Simulation summary

Ru(PhEt) adsorbed on Ru(10-11), PhEt: ethylbenzene by optB88-vdW//rev-vdW-DF2 (remark: the same calculation in rev-vdW-DF2 missed its lab check) → formation energy (against Ru(s), CH4(g) and H2(g)) 5.83 eV
O adatom on the Rh(111) surface with an initial O areal density of 10.2 nm⁻², cell cross-section 1.57 nm^2 by rev-vdW-DF2 (remark: this method missed its lab check on clean surfaces) → formation energy (against H2O(g) and H2(g)) 1.14 eV
SiH3SiH2* on F-precovered Mo(110), 7.1 F nm⁻², cell cross-section 1.12 nm^2 by optB88-vdW//rev-vdW-DF2 (remark: the same calculation in rev-vdW-DF2 missed its lab check on clean surfaces; the layer rearranges into a higher form than its reference, and a lower one may exist; an adsorbate has partly split) → formation energy (against SiH4(g) and H2(g)) -2.64 eV, change in adsorption energy from the clean surface (positive if weaker) -0.55 eV
chlorine-on-oxygen substitutional defect in InGaZnO4 (amorphous, 270 K/ps cooling), at an O site with original bond lengths of 1.82 and 1.84 Å (Ga–O) and 2.31 Å (In–O), E_F at the CBM, relative to ½Cl2 and ½O2 by HSE06 (remark: a learned potential made the glass; not checked against measurements; one site in one model; may include the glass's own relaxation) → formation energy (charge +1) 2.58 eV
CHCCHC adsorbed on the Ir (211) facet by r2SCAN+rVV10//rev-vdW-DF2 (remark: the same calculation in rev-vdW-DF2 missed its lab check) → formation energy (against CH4(g) and H2(g)) 4.26 eV
adsorbed cyclo[CH2CH2CH2CHCHCH] on the Si-terminated tetragonal MoSi2(112) surface by r2SCAN+rVV10//rev-vdW-DF2 (remark: the same calculation in rev-vdW-DF2 missed its lab check) → formation energy (against CH4(g) and H2(g)) 4.93 eV